Relaxed structures from a DFT study of interstitial O near the interface of SiO2 on the polar faces of 4H-SiC (model 3)

They can include metastable forms and reference structures, such as a clean host or a free molecule. Learned potentials proposed many of the starting structures, and made any amorphous part.

A periodic cell (C91H8O63Si119, charge -1, net moment 1 μB), relaxed in HSE06:
281
Lattice="11.0972 0 0 -0.4268 11.089 0 -0.2774 0.1456 26.3739" pbc="T T T"
C 4.12 4.49 0.589
C 3.274 7.481 0.575
C 0.036 0.051 0.738
C 8.031 0.785 0.664
C 5.031 1.522 0.677
C 1.954 2.18 0.727
C 10.123 3.007 0.716
C 7.133 3.757 0.665
C 1.149 5.216 0.723
C 6.311 6.705 0.745
C 5.51 9.642 0.665
C 9.29 5.961 0.775
C 0.33 8.17 0.773
C 8.51 8.978 0.805
C 2.412 10.41 0.812
Si 3.715 2.743 1.219
Si 9.77 1.261 1.275
Si 6.735 2.023 1.306
Si 0.72 3.493 1.321
Si 8.845 4.238 1.318
Si 5.848 4.976 1.291
Si 2.861 5.734 1.251
Si -0.111 6.451 1.349
Si 8.027 7.199 1.339
Si 5.013 7.937 1.291
Si 4.187 10.884 1.266
Si 2.026 8.659 1.358
Si 10.227 9.441 1.4
Si 7.175 10.179 1.363
Si 1.627 0.544 1.609
C 3.725 2.75 3.136
C 9.727 1.27 3.192
C 6.727 2.017 3.189
C 0.737 3.491 3.203
C 8.852 4.231 3.206
C 5.861 4.971 3.169
C 2.882 5.722 3.15
C -0.106 6.453 3.223
C 8.016 7.21 3.216
C 5.01 7.939 3.174
C 2.037 8.667 3.233
C 7.164 10.161 3.227
C 4.17 10.889 3.17
C 10.172 9.421 3.268
C 1.614 0.544 3.393
Si 6.298 0.293 3.84
Si 8.438 2.505 3.833
Si 5.434 3.252 3.808
Si 2.453 3.98 3.791
Si 10.565 4.733 3.849
Si 7.573 5.47 3.83
Si 4.588 6.207 3.801
Si 1.6 6.941 3.838
Si 6.726 8.428 3.836
Si 3.744 9.172 3.835
Si 3.346 1.042 3.874
Si 0.309 1.789 3.898
Si 9.725 7.69 3.871
Si 0.762 9.887 3.927
Si 8.877 10.647 3.869
C 6.301 0.292 5.732
C 8.436 2.509 5.729
C 5.441 3.252 5.707
C 2.455 3.963 5.664
C 10.574 4.737 5.743
C 7.578 5.471 5.724
C 4.599 6.2 5.675
C 1.596 6.943 5.707
C 6.726 8.424 5.713
C 3.746 9.19 5.709
C 3.331 1.038 5.758
C 0.317 1.782 5.775
C 9.721 7.69 5.76
C 0.755 9.903 5.782
C 8.867 10.643 5.757
Si 6.722 2.019 6.345
Si 5.861 4.984 6.337
Si 2.882 5.695 6.27
Si 4.995 7.928 6.331
Si 1.612 0.544 6.394
Si 9.713 1.279 6.378
Si 3.736 2.768 6.355
Si 0.763 3.509 6.372
Si 8.867 4.243 6.352
Si -0.086 6.464 6.379
Si 8.005 7.2 6.359
Si 2.055 8.659 6.359
Si 10.15 9.411 6.404
Si 7.152 10.139 6.362
Si 4.172 10.887 6.374
C 2.862 5.608 8.09
C 6.721 2.021 8.229
C 3.737 2.761 8.242
C 8.874 4.25 8.235
C 5.857 4.99 8.232
C 8.02 7.199 8.246
C 5.063 7.947 8.205
C 2.005 8.725 8.22
C 1.608 0.557 8.292
C 9.717 1.278 8.254
C 0.758 3.511 8.265
C -0.069 6.478 8.281
C 10.147 9.416 8.298
C 7.156 10.141 8.252
C 4.165 10.883 8.265
Si 3.297 7.4 8.419
Si 7.152 3.761 8.829
Si 10.995 0.053 8.92
Si 8.008 0.781 8.85
Si 5 1.53 8.864
Si 2.04 2.285 8.909
Si 10.151 3.004 8.865
Si 4.127 4.496 8.867
Si 1.219 5.236 8.9
Si 9.314 5.986 8.873
Si 6.303 6.725 8.863
Si 0.361 8.209 8.941
Si 8.444 8.914 8.908
Si 5.446 9.641 8.879
Si 2.452 10.389 8.911
O 3.051 6.992 9.977
C 8.002 0.776 10.726
C 7.158 3.767 10.697
C -0.115 0.069 10.837
C 4.989 1.539 10.756
C 2.041 2.292 10.829
C 10.15 2.999 10.75
C 4.125 4.508 10.793
C 1.193 5.241 10.837
C 9.324 5.994 10.765
C 6.304 6.728 10.754
C 8.457 8.909 10.831
C 5.443 9.652 10.778
C 2.451 10.406 10.827
C 0.358 8.221 10.881
Si 6.719 2.029 11.269
Si 8.883 4.257 11.3
Si 5.858 4.996 11.302
C 3.299 7.464 11.265
Si 1.603 0.566 11.439
Si 9.666 1.3 11.413
Si 0.741 3.521 11.419
Si 8.022 7.165 11.432
Si 7.158 10.145 11.381
Si 4.168 10.893 11.397
Si 3.754 2.787 11.471
Si -0.069 6.485 11.461
Si 5.07 7.947 11.49
Si 10.152 9.443 11.509
Si 2.862 5.674 11.622
Si 2.015 8.757 11.635
C 6.714 2.006 13.082
C 8.912 4.268 13.128
C 5.847 4.998 13.124
C 1.598 0.594 13.332
C 9.607 1.315 13.34
C 0.709 3.522 13.312
C 7.143 10.121 13.264
C 4.19 10.889 13.294
C -0.055 6.501 13.388
C 8.029 7.116 13.369
C 5.056 7.901 13.356
C 3.791 2.78 13.471
C 10.148 9.474 13.48
C 2.857 5.64 13.577
C 2.064 8.758 13.55
Si 6.326 0.345 13.768
Si 0.231 1.803 13.841
Si 8.282 2.666 13.841
Si 3.351 1.025 13.93
Si 5.647 3.307 13.881
Si 10.52 4.775 13.888
Si 7.535 5.272 13.869
Si 4.642 6.143 13.91
Si 6.765 8.37 13.883
Si 9.717 7.693 14.011
Si 3.866 9.181 14.023
Si 8.777 10.681 13.988
Si 2.381 3.896 14.103
Si 1.639 6.998 14.097
Si 0.78 10.016 14.116
C 7.167 3.735 15.09
O 6.449 0.568 15.388
O 0.066 1.843 15.455
O 10.244 4.87 15.529
O 4.935 5.955 15.514
H 9.701 7.666 15.494
O 6.77 8.298 15.512
O 3.382 0.835 15.559
O 8.465 10.715 15.628
O 2.019 3.595 15.726
O 1.699 7.194 15.742
O 4.261 9.16 15.652
O 0.94 10.279 15.763
H 7.174 3.731 16.175
Si 7.12 11.132 16.445
Si 0.959 2.622 16.54
Si 5.598 8.768 16.523
Si 2.356 0.178 16.617
Si 10.524 4.884 17.115
Si 4.759 6.075 17.098
Si 1.865 6.737 17.277
O 6.33 9.988 17.302
O 1.657 1.441 17.377
O 7.907 1.237 17.456
O -0.079 3.394 17.512
O 3.222 5.918 17.503
O 5.275 7.552 17.54
O 0.652 5.778 17.595
O 5.535 4.876 17.83
O 2.693 10.538 17.827
O 9.338 5.537 18.012
O 1.815 7.837 18.462
Si 7.61 1.67 18.958
O 7.053 3.182 19.042
Si 5.739 4.102 19.226
Si 9.618 6.286 19.445
Si 2.572 10.535 19.435
O 10.498 7.664 19.451
O 4.48 3.17 19.631
O 6.535 0.686 19.68
Si 0.901 8.224 19.748
O 9.006 1.581 19.773
O 3.829 9.623 19.92
O 1.155 9.832 19.863
O 8.162 6.689 19.995
O 3.065 0.941 20.073
O 5.987 5.211 20.371
O 10.392 5.183 20.361
O 5.869 7.866 20.518
Si 3.853 2.181 20.761
Si 6.772 6.558 20.792
Si 4.772 8.938 21.037
O 1.34 7.632 21.2
Si 6.285 0.602 21.289
Si 9.063 1.669 21.378
O 5.033 1.542 21.668
O 2.933 3.058 21.747
O 5.586 10.161 21.737
O 9.441 3.163 21.808
Si 10.357 4.484 21.814
O 10.124 0.633 21.999
O 7.61 1.233 21.968
O 3.803 8.138 22.04
O 2.791 5.707 22.086
Si 2.466 7.281 22.309
O 0.704 4.143 22.419
O 7.127 6.398 22.363
Si 2.302 4.26 22.616
O 9.64 5.526 22.793
O 8.76 9.62 23.261
Si 8.256 5.989 23.432
Si 9.503 11.047 23.448
O 2.024 7.596 23.867
O -0.125 11.032 24.111
O 2.71 4.19 24.193
O 8.675 7.269 24.299
Si 8.067 8.732 24.423
O 9.021 0.818 24.454
O 7.745 4.909 24.485
O 6.463 8.621 24.51
O 5.274 4.114 24.601
O 7.148 2.424 24.655
O 4.08 6.395 24.745
O 3.976 9.098 24.678
O 5.962 11.099 24.663
Si 3.918 4.815 25.104
Si 3.181 7.724 25.055
Si 7.591 0.987 25.192
Si 6.752 3.866 25.194
Si 5.394 9.669 25.192
Si 0.821 0.396 25.563
O 1.359 1.967 25.699
O 8.54 9.419 25.792
O 1.746 10.559 25.778
H 4.771 1.652 25.954
H 9.869 3.171 25.993
H 0.818 5.354 26
H 6.055 6.852 26.025
H 9.037 6.116 26.062
H 0.049 8.332 26.051

A periodic cell (C91H8O63Si119, charge -1, net moment 1 μB), relaxed in HSE06:
281
Lattice="11.0972 0 0 -0.4268 11.089 0 -0.2774 0.1456 26.3739" pbc="T T T"
C 4.122 4.494 0.593
C 3.276 7.484 0.576
C 0.039 0.054 0.741
C 8.035 0.791 0.662
C 5.032 1.528 0.684
C 1.958 2.183 0.737
C 10.13 3.011 0.723
C 7.137 3.761 0.665
C 1.154 5.218 0.729
C 6.314 6.708 0.742
C 5.512 9.646 0.664
C 9.297 5.961 0.772
C 0.333 8.172 0.775
C 8.514 8.981 0.801
C 2.414 10.413 0.816
Si 3.716 2.749 1.23
Si 9.774 1.265 1.276
Si 6.738 2.027 1.307
Si 0.727 3.496 1.333
Si 8.85 4.241 1.319
Si 5.852 4.979 1.291
Si 2.864 5.737 1.255
Si 8.033 7.2 1.33
Si 5.015 7.94 1.29
Si 4.189 10.889 1.268
Si -0.107 6.453 1.352
Si 2.028 8.66 1.36
Si 10.23 9.444 1.401
Si 7.179 10.185 1.357
Si 1.63 0.545 1.615
C 3.725 2.758 3.149
C 9.732 1.276 3.193
C 6.729 2.021 3.191
C 0.745 3.496 3.218
C 8.855 4.234 3.208
C 5.864 4.974 3.17
C 2.884 5.726 3.155
C -0.102 6.455 3.226
C 8.024 7.21 3.205
C 5.015 7.941 3.174
C 2.038 8.666 3.236
C 7.171 10.169 3.218
C 4.172 10.893 3.171
C 10.176 9.424 3.269
C 1.617 0.545 3.399
Si 6.301 0.296 3.838
Si 8.44 2.508 3.834
Si 5.437 3.255 3.812
Si 2.459 3.994 3.814
Si 7.576 5.474 3.828
Si 4.588 6.208 3.803
Si 1.604 6.941 3.847
Si 6.741 8.435 3.814
Si 3.743 9.176 3.832
Si 3.348 1.047 3.879
Si 0.314 1.792 3.904
Si 10.566 4.736 3.854
Si 9.729 7.692 3.869
Si 0.767 9.887 3.934
Si 8.882 10.652 3.867
C 6.302 0.292 5.73
C 8.436 2.51 5.73
C 5.443 3.254 5.71
C 2.463 3.991 5.7
C 10.572 4.737 5.747
C 7.578 5.474 5.723
C 4.6 6.204 5.677
C 1.592 6.942 5.719
C 6.755 8.435 5.678
C 3.746 9.189 5.704
C 3.332 1.044 5.763
C 0.323 1.786 5.78
C 9.725 7.691 5.758
C 0.761 9.9 5.792
C 8.874 10.648 5.754
Si 6.721 2.019 6.346
Si 5.861 4.987 6.339
Si 2.889 5.733 6.33
Si 5.037 7.942 6.272
Si 1.614 0.544 6.399
Si 9.716 1.282 6.379
Si 3.738 2.775 6.363
Si 0.764 3.515 6.378
Si 8.864 4.243 6.354
Si -0.091 6.463 6.381
Si 8.01 7.204 6.355
Si 2.059 8.648 6.374
Si 10.151 9.412 6.404
Si 7.16 10.143 6.356
Si 4.171 10.886 6.373
C 5.127 7.964 8.094
C 6.715 2.018 8.23
C 3.733 2.767 8.248
C 8.866 4.247 8.236
C 5.852 4.991 8.235
C 2.863 5.667 8.198
C 8.024 7.197 8.243
C 1.997 8.699 8.249
C 7.16 10.145 8.247
C 1.607 0.551 8.296
C 9.716 1.278 8.255
C 0.757 3.512 8.27
C -0.083 6.472 8.281
C 10.142 9.415 8.296
C 4.158 10.877 8.264
Si 3.359 7.446 8.416
Si 7.145 3.757 8.831
Si 10.991 0.05 8.922
Si 8.006 0.778 8.851
Si 4.995 1.525 8.866
Si 2.038 2.281 8.911
Si 10.144 3.002 8.866
Si 4.131 4.497 8.887
Si 1.196 5.237 8.909
Si 9.303 5.981 8.874
Si 6.302 6.734 8.853
Si 0.34 8.201 8.944
Si 8.438 8.913 8.909
Si 5.45 9.63 8.866
Si 2.447 10.378 8.917
O 3.795 7.509 9.995
C 7.989 0.761 10.727
C 10.136 2.988 10.749
C 7.146 3.756 10.698
C 10.973 0.062 10.838
C 4.979 1.524 10.757
C 2.035 2.28 10.829
C 4.12 4.498 10.797
C 1.168 5.231 10.825
C 9.309 5.985 10.766
C 6.3 6.725 10.758
C 8.441 8.903 10.831
C 5.425 9.626 10.779
C 2.443 10.382 10.827
C 0.319 8.215 10.878
Si 6.709 2.017 11.27
Si 8.87 4.248 11.301
Si 5.856 4.996 11.304
C 3.232 7.407 11.289
Si 1.596 0.549 11.438
Si 9.653 1.288 11.414
Si 0.725 3.506 11.41
Si 8.009 7.159 11.438
Si 7.137 10.128 11.386
Si 4.162 10.872 11.395
Si 3.75 2.773 11.469
Si -0.093 6.479 11.463
Si 5.017 7.913 11.488
Si 10.129 9.438 11.51
Si 2.828 5.633 11.612
Si 1.982 8.726 11.616
C 6.708 1.998 13.082
C 8.906 4.26 13.128
C 5.846 4.992 13.125
C 1.595 0.586 13.329
C 9.603 1.309 13.341
C 0.706 3.518 13.302
C 7.141 10.115 13.268
C 4.186 10.878 13.291
C -0.061 6.493 13.388
C 8.032 7.109 13.377
C 5.082 7.896 13.371
C 3.787 2.775 13.466
C 2.059 8.741 13.536
C 10.143 9.468 13.482
C 2.854 5.647 13.55
Si 6.321 0.336 13.769
Si 0.228 1.796 13.835
Si 8.276 2.658 13.841
Si 3.35 1.016 13.926
Si 5.644 3.301 13.88
Si 10.513 4.767 13.886
Si 7.532 5.266 13.873
Si 4.647 6.147 13.906
Si 6.772 8.364 13.898
Si 9.716 7.687 14.014
Si 3.872 9.164 14.016
Si 8.772 10.676 13.992
Si 2.378 3.894 14.089
Si 1.631 6.992 14.091
Si 0.78 10.005 14.109
C 7.163 3.727 15.091
O 6.443 0.564 15.388
O 0.068 1.845 15.45
O 10.24 4.862 15.527
O 4.906 5.934 15.513
H 9.71 7.661 15.498
O 6.785 8.298 15.529
O 3.384 0.833 15.554
O 8.46 10.715 15.632
O 2.018 3.603 15.714
O 1.707 7.177 15.736
O 4.26 9.155 15.65
O 0.947 10.27 15.756
H 7.168 3.719 16.176
Si 7.113 11.128 16.448
Si 0.963 2.624 16.532
Si 5.596 8.764 16.523
Si 2.358 0.174 16.612
Si 10.52 4.88 17.113
Si 4.749 6.067 17.098
Si 1.862 6.733 17.276
O 6.319 9.988 17.306
O 1.661 1.442 17.367
O 7.902 1.236 17.456
O -0.073 3.394 17.509
O 3.215 5.912 17.517
O 5.269 7.544 17.535
O 0.643 5.782 17.592
O 5.531 4.87 17.829
O 2.691 10.538 17.826
O 9.333 5.53 18.012
O 1.809 7.839 18.454
Si 7.609 1.67 18.958
O 7.052 3.183 19.044
Si 5.736 4.101 19.226
Si 9.617 6.281 19.443
Si 2.571 10.534 19.434
O 10.495 7.66 19.451
O 4.478 3.167 19.632
O 6.534 0.686 19.681
Si 0.898 8.222 19.745
O 9.005 1.584 19.773
O 3.829 9.623 19.918
O 1.154 9.83 19.862
O 8.161 6.684 19.994
O 3.062 0.939 20.075
O 5.983 5.211 20.37
O 10.394 5.179 20.358
O 5.869 7.865 20.517
Si 3.852 2.179 20.763
Si 6.77 6.556 20.791
Si 4.772 8.937 21.036
O 1.341 7.629 21.196
Si 6.285 0.601 21.29
Si 9.063 1.671 21.378
O 5.032 1.539 21.669
O 2.932 3.057 21.749
O 5.586 10.16 21.736
O 9.44 3.165 21.811
Si 10.358 4.485 21.813
O 10.127 0.637 21.998
O 7.61 1.233 21.968
O 3.803 8.139 22.039
O 2.792 5.707 22.088
Si 2.466 7.281 22.307
O 0.704 4.145 22.42
O 7.125 6.396 22.362
Si 2.303 4.26 22.618
O 9.642 5.533 22.788
O 8.766 9.624 23.26
Si 8.257 5.99 23.429
Si 9.507 11.053 23.448
O 2.025 7.598 23.866
O -0.123 11.042 24.113
O 2.712 4.19 24.195
O 8.674 7.272 24.297
Si 8.071 8.736 24.421
O 9.021 0.823 24.452
O 7.753 4.909 24.483
O 6.466 8.627 24.511
O 5.277 4.122 24.603
O 7.144 2.428 24.653
O 4.079 6.398 24.747
O 3.977 9.1 24.678
O 5.962 11.103 24.663
Si 3.919 4.818 25.106
Si 3.181 7.727 25.054
Si 7.591 0.992 25.189
Si 6.755 3.87 25.194
Si 5.395 9.673 25.191
Si 0.824 0.401 25.567
O 1.364 1.971 25.709
O 8.549 9.423 25.79
O 1.747 10.561 25.782
H 4.766 1.663 25.96
H 9.884 3.178 26
H 0.822 5.35 26.006
H 6.054 6.853 26.022
H 9.051 6.112 26.058
H 0.05 8.332 26.053

A periodic cell (C91H8O63Si119, charge -2), relaxed in HSE06:
281
Lattice="11.0972 0 0 -0.4268 11.089 0 -0.2774 0.1456 26.3739" pbc="T T T"
C 4.115 4.496 0.606
C 3.269 7.486 0.584
C 0.033 0.057 0.743
C 8.027 0.79 0.674
C 5.025 1.527 0.697
C 1.953 2.185 0.739
C 10.123 3.013 0.725
C 7.127 3.764 0.676
C 1.148 5.223 0.74
C 5.505 9.646 0.675
C 9.291 5.969 0.788
C 6.307 6.709 0.752
C 0.328 8.175 0.786
C 8.507 8.983 0.811
C 2.407 10.413 0.826
Si 3.709 2.749 1.244
Si 9.768 1.268 1.287
Si 6.73 2.027 1.321
Si 0.722 3.498 1.337
Si 8.843 4.244 1.327
Si 5.844 4.983 1.311
Si 2.858 5.741 1.274
Si 8.023 7.205 1.35
Si 5.009 7.94 1.303
Si 4.181 10.887 1.287
Si -0.11 6.458 1.373
Si 2.023 8.662 1.378
Si 10.225 9.448 1.409
Si 7.172 10.183 1.377
Si 1.623 0.548 1.621
C 9.726 1.276 3.197
C 6.724 2.022 3.198
C 3.72 2.758 3.158
C 0.743 3.496 3.213
C 8.848 4.235 3.207
C 5.857 4.978 3.188
C 2.882 5.73 3.171
C -0.103 6.46 3.244
C 8.008 7.217 3.221
C 5.007 7.942 3.182
C 7.162 10.163 3.237
C 4.166 10.89 3.188
C 2.036 8.669 3.251
C 10.17 9.43 3.269
C 1.611 0.548 3.402
Si 8.436 2.509 3.844
Si 5.432 3.256 3.826
Si 2.452 3.996 3.826
Si 7.574 5.476 3.842
Si 4.584 6.218 3.83
Si 6.297 0.297 3.854
Si 3.341 1.046 3.891
Si 0.308 1.797 3.914
Si 10.562 4.73 3.855
Si 1.606 6.945 3.879
Si 9.717 7.702 3.876
Si 6.717 8.432 3.856
Si 3.744 9.169 3.857
Si 0.758 9.891 3.942
Si 8.877 10.652 3.882
C 6.301 0.294 5.737
C 8.434 2.509 5.731
C 5.441 3.255 5.717
C 2.458 3.986 5.707
C 10.567 4.725 5.724
C 7.58 5.474 5.728
C 4.598 6.219 5.704
C 9.705 7.706 5.742
C 6.714 8.428 5.737
C 3.75 9.177 5.728
C 3.328 1.04 5.768
C 0.318 1.792 5.782
C 1.609 6.951 5.756
C 0.747 9.912 5.792
C 8.867 10.647 5.763
Si 1.603 0.554 6.413
Si 9.715 1.282 6.393
Si 6.723 2.02 6.355
Si 3.736 2.77 6.374
Si 0.758 3.523 6.405
Si 8.868 4.24 6.361
Si 5.867 4.987 6.354
Si 2.902 5.705 6.358
Si -0.124 6.457 6.364
Si 8.004 7.206 6.373
Si 5.003 7.934 6.391
Si 2.045 8.696 6.39
Si 10.146 9.41 6.432
Si 7.156 10.145 6.379
Si 4.173 10.888 6.389
C 6.725 2.014 8.232
C 3.743 2.747 8.25
C 8.863 4.225 8.236
C 5.887 4.976 8.234
C 2.973 5.636 8.175
C -0.226 6.438 8.173
C 2.069 8.814 8.2
C 1.599 0.583 8.3
C 9.72 1.28 8.262
C 0.767 3.541 8.28
C 7.983 7.208 8.25
C 4.981 7.927 8.265
C 10.157 9.407 8.309
C 7.157 10.136 8.261
C 4.185 10.901 8.264
Si 7.165 3.744 8.831
Si 8.014 0.776 8.858
Si 5.012 1.527 8.868
Si 2.027 2.309 8.916
Si 10.169 3.011 8.872
Si 4.174 4.467 8.861
Si 1.203 5.367 8.935
Si 9.264 5.971 8.852
Si 6.28 6.725 8.863
Si 3.176 7.41 8.946
Si 8.461 8.913 8.917
Si 5.437 9.634 8.882
Si 2.465 10.437 8.892
Si 10.565 11.128 8.929
Si 0.417 8.112 8.957
O 1.591 6.964 9.459
C 8.004 0.768 10.734
C 7.166 3.752 10.696
C 6.329 6.715 10.748
C 10.977 0.072 10.85
C 4.997 1.53 10.754
C 2.046 2.275 10.834
C 10.145 2.984 10.758
C 4.15 4.482 10.769
C 9.319 5.983 10.753
C 8.449 8.91 10.841
C 5.451 9.653 10.776
C 2.457 10.405 10.804
C 1.158 5.162 10.881
C 3.374 7.45 10.902
C 0.288 8.26 10.936
Si 6.723 2.02 11.27
Si 8.889 4.251 11.295
Si 5.872 4.987 11.289
Si 1.609 0.548 11.43
Si 9.666 1.296 11.42
Si 0.734 3.481 11.441
Si 8.033 7.156 11.423
Si 5.056 7.924 11.418
Si 7.154 10.14 11.381
Si 4.169 10.884 11.38
Si 3.76 2.779 11.453
Si 2.868 5.702 11.47
Si -0.074 6.48 11.459
Si 2.051 8.687 11.492
Si 10.131 9.457 11.545
C 6.718 1.999 13.083
C 8.914 4.26 13.125
C 5.858 4.99 13.111
C 1.607 0.585 13.326
C 0.706 3.498 13.328
C 5.057 7.888 13.298
C 7.144 10.117 13.268
C 4.192 10.883 13.274
C 9.609 1.308 13.36
C 3.798 2.782 13.449
C -0.062 6.489 13.401
C 8.034 7.109 13.364
C 2.872 5.673 13.459
C 2.088 8.727 13.452
C 10.143 9.477 13.516
Si 6.323 0.337 13.759
Si 8.284 2.662 13.841
Si 3.362 1.024 13.907
Si 0.239 1.785 13.854
Si 5.651 3.305 13.869
Si 10.521 4.761 13.884
Si 7.54 5.269 13.86
Si 4.64 6.143 13.856
Si 6.759 8.358 13.852
Si 2.392 3.912 14.042
Si 1.652 6.995 14.032
Si 9.718 7.686 14.019
Si 3.864 9.16 13.965
Si 8.775 10.674 14.007
Si 0.809 9.992 14.072
C 7.164 3.734 15.087
O 6.43 0.562 15.383
O 3.422 0.851 15.54
O 0.102 1.832 15.475
O 10.222 4.829 15.53
O 4.877 5.939 15.477
H 9.684 7.649 15.505
O 6.745 8.275 15.486
O 4.242 9.142 15.608
O 8.447 10.709 15.648
O 2.055 3.629 15.689
O 1.757 7.188 15.687
O 1.016 10.249 15.729
H 7.173 3.73 16.171
Si 7.09 11.116 16.441
Si 1.021 2.639 16.517
Si 5.57 8.749 16.485
Si 2.401 0.176 16.585
Si 10.535 4.875 17.102
Si 4.728 6.056 17.061
Si 1.869 6.753 17.228
O 6.295 9.964 17.285
O 1.719 1.451 17.352
O 7.872 1.218 17.463
O 0.01 3.419 17.518
O 0.613 5.851 17.544
O 3.198 5.897 17.502
O 5.245 7.532 17.506
O 5.512 4.861 17.802
O 2.728 10.544 17.815
O 9.346 5.487 18.033
O 1.828 7.852 18.422
Si 7.589 1.665 18.958
O 7.037 3.18 19.041
Si 5.726 4.109 19.205
Si 9.638 6.273 19.441
O 10.516 7.653 19.441
Si 2.584 10.538 19.418
O 4.471 3.181 19.64
O 6.515 0.687 19.692
Si 0.921 8.223 19.717
O 8.987 1.579 19.775
O 1.164 9.834 19.837
O 3.832 9.623 19.925
O 8.183 6.687 19.994
O 3.07 0.94 20.072
O 5.984 5.232 20.337
O 10.415 5.189 20.379
O 5.895 7.885 20.512
Si 3.847 2.185 20.763
Si 6.783 6.562 20.775
Si 4.782 8.938 21.035
O 1.372 7.638 21.172
Si 6.274 0.607 21.3
Si 9.053 1.67 21.379
O 5.024 1.55 21.679
O 5.579 10.167 21.748
O 2.921 3.055 21.752
O 9.436 3.164 21.803
Si 10.357 4.482 21.825
O 10.114 0.637 22.004
O 7.6 1.24 21.974
O 3.828 8.119 22.036
O 2.783 5.701 22.09
O 7.124 6.384 22.349
Si 2.477 7.28 22.3
O 0.697 4.136 22.442
Si 2.297 4.255 22.629
O 9.633 5.519 22.805
O 8.759 9.626 23.267
Si 8.244 5.987 23.432
Si 9.498 11.055 23.457
O 2.03 7.605 23.856
O -0.129 11.046 24.118
O 2.707 4.189 24.203
O 8.662 7.274 24.29
Si 8.061 8.737 24.428
O 9.01 0.824 24.459
O 7.728 4.917 24.489
O 6.456 8.63 24.514
O 5.264 4.114 24.614
O 7.143 2.431 24.665
O 3.973 9.101 24.684
O 5.954 11.106 24.672
O 4.069 6.395 24.753
Si 3.911 4.817 25.123
Si 3.175 7.728 25.062
Si 7.584 0.994 25.206
Si 6.742 3.871 25.209
Si 5.388 9.675 25.205
Si 0.82 0.401 25.575
O 1.365 1.97 25.708
O 8.537 9.419 25.797
O 1.742 10.559 25.789
H 4.755 1.658 25.974
H 9.874 3.177 26.002
H 0.819 5.365 26.017
H 6.048 6.85 26.033
H 9.047 6.13 26.074
H 0.051 8.332 26.064
